Simulation summary

Crystal & Space group & Case & Method & Remark & Result \\
\hline
clean Ge(001)-2x1 & - & reaction SiHCl3(g) → SiCl3* + H* (dissociative adsorption) at the two atoms of one dimer (bare Ge and bare Ge), lateral cell area of 2.56 nm² & HSE06-D3(BJ)//r2SCAN+rVV10 & not checked against measurements & ΔE_ads before reaction (negative if bound) -0.67 eV; product energy referenced to the separated reactants -1.94 eV \\
non-crystalline SiO2 with 4.1 surface OH groups per square nanometer & - & reaction Mo(CO)6 → Mo(CO)5* + CO at a full inhibitor layer of (dimethylamino)trimethylsilane (bound by SiMe3(NMe2) + H* → SiC3H9* + C2H7N; 2.8 per nm²), 1.45 nm² periodic slab, gas held at 10 Pa & transition-state theory on ωB97M-V//r2SCAN+rVV10 & not checked against measurements; one patch of a glass that a learned potential made; the slab has a lower form; with estimated vibrations & log₁₀ of the net reaction rate per surface site (s⁻¹) at 150 °C, side reactions ignored -17.1; log₁₀ of the net reaction rate per surface site (s⁻¹) at 250 °C, side reactions ignored -13.9; log₁₀ of the net reaction rate per surface site (s⁻¹) at 350 °C, side reactions ignored -11.7 \\
BN & F-43m & Al-for-B substitution, neutral charge state & r2SCAN + T-matrix and Boltzmann transport & this method missed its lab check & κ_ph (T = 300 K, n_def = 1 × 10¹⁷ cm⁻³) 813 W/mK; phonon thermal conductivity at 300 K and a defect density of 1 × 10¹⁸ cm⁻³ 797 W/mK; κ_L at 300 K with 1 × 10¹⁹ defects/cm³ 698 W/mK; lattice heat conductivity for 1 × 10²⁰ defects per cubic centimetre at 300 K 442 W/mK; 300 K lattice thermal conductivity at a defect density of 1E21 cm-3 197 W/mK \\
gas-phase dissociative ionization e⁻ + SnCl3(dmae) → SnCl2(dmae) + Cl⁺ + 2 e⁻ & - & dmae: 2-dimethylaminoethoxo & ωB97M-V//ωB97X-D3(BJ) & not checked against measurements & thermodynamic energy threshold E_thr at 0 K 16.60 eV \\
reaction Ru(CH2CHCHCH2)(PhEt)(g) + 11/2 O2(g) → Ru(s) + PhEt(g) + 4 CO2(g) + 3 H2O(g) & - & PhEt: ethylbenzene & rev-vdW-DF2 & this method missed its lab check, putting depositions too far uphill & electronic contribution to the reaction energy -24.33 eV; Gibbs reaction energy at 200 °C, all gases at 1 bar each -25.19 eV; Gibbs reaction energy at 300 °C, all gases at 1 bar each -25.40 eV; Gibbs reaction energy at 400 °C, all gases at 1 bar each -25.61 eV \\
monoclinic HfO2 & P2_1/c & H-H pair (H_i–H_i), M_tot = 1 μ_B at q = -1, M_tot = 0 μ_B at q = -2, metastable state at q = -2 & HSE06 + one-dimensional multiphonon theory & one charge is never the lowest (negative U); the pair isn't bound at some charges; one vibration describes it poorly; such values missed their lab check badly, and real capture can be far faster & electron trapping cross-section at 300 K, direct multiphonon mechanism, trap charge -1 before capture 3.1e-16 cm²; electron trapping cross-section at 150 K, direct multiphonon mechanism, trap charge -1 before capture 7.3e-17 cm²; electron trapping cross-section at 450 K, direct multiphonon mechanism, trap charge -1 before capture 6.5e-16 cm²; C_n (300 K, direct multiphonon capture, defect charge q = -1 before capture) 2.9e-09 cm³/s; activation energy of the electron capture cross-section near 300 K, charge state -1 0.05 eV \\
reaction C2H5* → C2H4* + H* on Si-terminated ZrSi2(021) (axes c < a < b) & - & - & optB88-vdW//rev-vdW-DF2 & the same calculation in rev-vdW-DF2 missed its lab check & forward activation barrier from the adsorbed reactant 1.62 eV \\
Cl atom loss from gaseous GeCl3(O2CH) to form GeCl2(O2CH) & - & - & PBE0-D3(BJ)//ωB97X-D3(BJ) & not checked against measurements & 0 K bond dissociation energy 3.71 eV \\